Computed values

HfNb2Ga2 (P4/mbm); HSE06 hybrid DFT (remark: doubtful: it includes the strain energy of another functional's geometry); enthalpy of formation -0.5 eV atom⁻¹
intermetallic Nb$_{4}$Co$_{5}$Ni$_{3}$ (Pm); PET-OMat-S (machine-learned potential); enthalpy of formation -0.2 eV atom⁻¹
intermetallic Hf$_{4}$IrAu (P4/mmm); DFT-LDA (remark: doubtful: it includes the strain energy of another functional's geometry); enthalpy of formation -0.6 eV atom⁻¹
tantalum ditelluride (R3m); PET-OMAD-S (machine-learned potential) (remark: doubtful: it includes the strain energy of another functional's geometry); enthalpy of formation -0.4 eV atom⁻¹
KNaPdS$_{2}$ (potassium sodium palladium sulfide) (Cmc2$_{1}$); DFT (PBEsol); enthalpy of formation -0.9 eV atom⁻¹
S$_{2}$Sb$_{2}$Te (R$\bar{3}$m), sheet, 1 layer; r²SCAN+D4; enthalpy of formation -0.1 eV atom⁻¹
HfNb$_{2}$B$_{4}$ (hafnium niobium boride) (Immm); r2SCAN meta-GGA; enthalpy of formation -0.9 eV atom⁻¹
Ti$_{3}$V$_{3}$Pb$_{2}$O (titanium vanadium lead oxide) (P1); DFT (PBEsol); enthalpy of formation -0.6 eV atom⁻¹
La2SeF2Cl2 (R-3m), sheet, 1 layer; PET-MAD-S 1.6+D3(BJ) (machine-learned potential); enthalpy of formation -3.4 eV atom⁻¹
Ca3PbCu4As4F4 (I4mm); MS-PBEl (remark: doubtful: it includes the strain energy of another functional's geometry); enthalpy of formation -1.5 eV atom⁻¹
intermetallic Cu$_{6}$Pd$_{2}$Sn$_{3}$ (C2/m); HSE06 hybrid DFT; enthalpy of formation -0.2 eV atom⁻¹
Au4In3Sb (Pmm2); HSE06 hybrid DFT; enthalpy of formation -0.2 eV atom⁻¹
LaPtGa2Al (Imm2); r2SCAN meta-GGA; enthalpy of formation -1.0 eV atom⁻¹
intermetallic Rh$_{2}$Al$_{5}$ (P6$_{3}$/mmc); HSE06 hybrid DFT; enthalpy of formation -0.9 eV atom⁻¹
intermetallic Pd$_{6}$ZnIn$_{5}$ (C2/m); DFT-LDA (remark: doubtful: it includes the strain energy of another functional's geometry); enthalpy of formation -0.5 eV atom⁻¹
intermetallic Co$_{2}$GaSn$_{3}$ (Fmm2); PET-OMat-S (machine-learned potential); enthalpy of formation -0.1 eV atom⁻¹
intermetallic Y$_{3}$Pd$_{2}$Al$_{7}$ (R$\bar{3}$m); optB88-vdW (remark: doubtful: it includes the strain energy of another functional's geometry); enthalpy of formation -0.7 eV atom⁻¹
intermetallic Sr$_{2}$MgNiIn$_{6}$ (P$\bar{3}$m1); BEEF-vdW (remark: doubtful: it includes the strain energy of another functional's geometry); enthalpy of formation -0.2 eV atom⁻¹
Ru3CuAl6 (Amm2); MACE-MPA-0 (machine-learned potential); enthalpy of formation -0.6 eV atom⁻¹
GeO$_{8}$Si$_{2}$Zn$_{2}$ (C2/m); DFT (PBEsol); enthalpy of formation -2.1 eV atom⁻¹
Ga$_{4}$Al$_{3}$N$_{7}$ (gallium aluminum nitride) (R3m); mBEEF (remark: doubtful: it includes the strain energy of another functional's geometry); enthalpy of formation -1.0 eV atom⁻¹
dicopper oxide (Cmcm); DFT-LDA (remark: doubtful: it includes the strain energy of another functional's geometry); enthalpy of formation -0.3 eV atom⁻¹ [experiment: Cu2O (cubic, Pn-3m): formation enthalpy = -168.6 kJ/mol]
HfSeTe (Cm), sheet, 1 layer; PET-OMAD-S (machine-learned potential) (remark: doubtful: it includes the strain energy of another functional's geometry); enthalpy of formation -1.0 eV atom⁻¹
MoSi2-type AlAu$_{2}$; HSE06 hybrid DFT (remark: doubtful: it includes the strain energy of another functional's geometry); enthalpy of formation -0.3 eV atom⁻¹ [experiment: AlAu2 (γ): formation enthalpy = -104.7 kJ/mol]
CsK$_{3}$NiO$_{4}$ (cesium potassium nickel oxide) (Cm); DFT (PBEsol); enthalpy of formation -1.1 eV atom⁻¹
intermetallic MoRu$_{2}$Al (P4/mmm); DFT-LDA (remark: doubtful: it includes the strain energy of another functional's geometry); enthalpy of formation -0.3 eV atom⁻¹
Al$_{2}$AsB$_{2}$Ga$_{2}$P$_{5}$ (C2); PET-OMAD-S (machine-learned potential); enthalpy of formation -0.2 eV atom⁻¹
Ba$_{3}$TaN$_{3}$ (barium tantalum nitride) (Cmcm); DFT (PBEsol); enthalpy of formation -0.9 eV atom⁻¹
CN$_{6}$Nb$_{4}$Ta$_{3}$ (I4mm); r²SCAN+SOC; enthalpy of formation -1.1 eV atom⁻¹
Bi$_{2}$O$_{10}$Se$_{3}$ (C2/c); mBEEF (remark: doubtful: it includes the strain energy of another functional's geometry); enthalpy of formation -1.1 eV atom⁻¹
V$_{4}$AgAuS$_{8}$ (vanadium silver gold sulfide) (Cm); r2SCAN meta-GGA; enthalpy of formation -0.9 eV atom⁻¹
Al$_{4}$GaPSb$_{4}$ (Imm2); PET-MAD-S 1.6 (machine-learned potential); enthalpy of formation -0.3 eV atom⁻¹